GeSi5C6 [P31m, trigonal] by r²SCAN → lowest optical phonon at the zone centre (negative if imaginary) 233.8 cm⁻¹, mean lattice thermal conductivity at 300 K 221.3 W/(m K), lattice thermal conductivity across the c axis at 300 K 219.9 W/(m K), lattice thermal conductivity along the c axis at 300 K 224.3 W/(m K), mean lattice thermal conductivity at 300 K with a single isotope of each element 261.7 W/(m K)
TaNb2Mo3 [Cmmm] by r²SCAN → lowest optical phonon at the zone centre (negative if imaginary) 121.8 cm⁻¹